Q: What does r2SCAN give for CoPd2Be3 (#123)?
A: The formation energy from the elements is -0.45 eV/atom.